Task: estimate the r²SCAN result for the (20-21) facet of iron carbide (space group P6322).
Answer: E_surf 2.3 J/m^2

Task: estimate the r²SCAN+rVV10 result for ordered MoSe0.5S1.5 (space group P3m1).
Answer: magnetic moment 0.0 μ_B/atom

Q: What does r²SCAN+rVV10 give for Ag2CuNbTe4 (space group P-42m)?
A: The magnetic moment is 0.0 μ_B/atom.

Q: What does r²SCAN+rVV10 give for K2ZnCr4O14·2H2O (space group P-1)?
A: The density is 2.90 g/cm³, the decomposition energy ΔE_d (compound minus competing phases) is -1 meV atom⁻¹ and the E_coh is 4.45 eV/atom.

Task: estimate the r²SCAN result for ordered V3W1.5Mo0.5 (space group P21/m).
Answer: incompressibility 221 GPa

Task: estimate the r²SCAN result for Zr2Mn4P3 (space group P-62m).
Answer: incompressibility 150 GPa

Task: estimate the PBEsol+DMFT at 600 K with a fixed double counting, paramagnetic result for Th4NiGe8 (space group Pmm2).
Answer: energy gap from paramagnetic DMFT 0.0 eV, DMFT mass enhancement 1.02, γ_DMFT per f.u. 8.8 mJ/(mol K²), instantaneous local moment from dynamical mean-field theory 1.001 Bohr magnetons and DMFT local moment m_loc on long timescales 0.02 Bohr magnetons

Task: estimate the r²SCAN result for Ti3GaN (space group Cmcm).
Answer: magnetic moment 0.0 μ_B/atom